β-SiC, arsenic interstitial (As(i)), charge +1, 2 unpaired electrons by hybrid DFT (HSE06) (remark: rough, as a distortion around the defect is nearly unstable) → As–Si stretching force constant for the 3 nearest Si neighbors 15.5 eV/Å², As–Si stretching force constant for the 4th nearest Si atom 13.8 eV/Å²
a free-standing (101) film of 6 cation layers cut from polar orthorhombic (Pca21) ZrO2, polar axis c, 1×2 cell, with 1 × (O²⁻ added on the positive face and O²⁻ taken off on the negative face) per 74 Å² cell by r2SCAN+rVV10 (remark: not checked against measurements) → diagonal component of the surface stress tensor along the 5.06 Å cell edge (tension positive) -1.16 N/m, surface stress ⊥ 5.06 Å cell edge (+ tensile, − compressive) 4.75 N/m, magnitude of the surface shear stress along the 5.06 Å cell edge 0.28 N/m
the gas-phase dissociative electron attachment e⁻ + iPr → CMe2 + H⁻, parent molecule: isopropyl radical by CCSD(T)//ωB97X-D3(BJ) (remark: not checked against measurements; a ground state's spin is unsure) → thermochemical threshold E_th(0 K) 3.66 eV
the gas-phase dissociative electron attachment e⁻ + SbH2(OiPr) → SbH(OiPr) + H⁻ by B2GP-PLYP-D3(BJ)//ωB97X-D3(BJ) (remark: not checked against measurements) → thermochemical threshold E_th(0 K) 2.12 eV
Ta-Al compound TaAl3 in I4/mmm, brittle cleavage parallel to the (110) crystallographic plane, D022 structure, cut between atomic planes 1.36 Å apart, with Al outermost on one side and Ta and Al on the other by DFT (r2SCAN) → unrelaxed E_sep (opening δ = 0.15 Å) 0.133 J/m^2, unrelaxed E_sep (opening δ = 0.3 Å) 0.457 J/m^2, unrelaxed E_sep (opening δ = 0.45 Å) 0.887 J/m^2, unrelaxed E_sep (opening δ = 0.6 Å) 1.364 J/m^2, unrelaxed E_sep (opening δ = 0.8 Å) 2.006 J/m^2, unrelaxed E_sep (opening δ = 1.05 Å) 2.714 J/m^2
reaction [TiF3(OH)(H2O)2](aq) ⇌ [TiF3(OH)2]⁻(aq) + H2O + H⁺(aq) by ωB97M-V/SMD//B3LYP-D4 with 12 explicit outer waters (remark: this method missed its lab check; the method's mean absolute error on like measurements is 1.6 log units) → pKa value at 25 °C 5.3, standard Gibbs energy of reaction (Δ_rG°) at 25 °C 30.3 kJ mol⁻¹
baddeleyite-type HfO2, iron atom occupying a hafnium lattice site (FeHf), charge 0, spin 2, about C1 symmetry, nucleus: O with 1 Fe at 2.02 Å and 2 Hf at 2.06 to 2.12 Å, 2.02 Å from the atom with the most spin by hybrid DFT (HSE06) (remark: the ground state is unsure) → smallest-magnitude principal value of the ¹⁷O hyperfine tensor -14.1 MHz, intermediate-magnitude principal value of the ¹⁷O hyperfine tensor -16.9 MHz, oxygen-17 hyperfine interaction tensor eigenvalue farthest from zero -27.6 MHz, core-polarization contribution to the ¹⁷O isotropic hyperfine coupling constant 5.29 MHz
reaction Rh(cod)* + O* → Rh* + cyclo[CH(O)CH2CH2CHCHCH2CH2CH]* on Rh(211), cod: 1,5-cyclooctadiene by rev-vdW-DF2 (remark: this method missed its lab check; the saddle has no imaginary mode on a rigid slab; the saddle is only one stage's, and another may be higher; DFT didn't follow the whole path) → reaction barrier referenced to the separately adsorbed reactants 2.66 eV